Computed values

Calculations on the band of the torsion of OH bonded to Mo (mixed with the motion of the slab's own bonds; one mode per cell) at the reacting site after the step O-MoCl4* + H2O → O-MoCl3(OH)* + HCl (earlier: MoCl5 binds at O-H and loses Cl as HCl) on SiO2(101) (α-cristobalite, 4.9 single silanols/nm²) (1.6 nm² supercell) with rev-vdW-DF2 (remark: not checked against measurements; the product may have lower forms; less sure, as it couples to atoms that were held) yield an infrared intensity per cell for polarization perpendicular to the surface of 65 km/mol.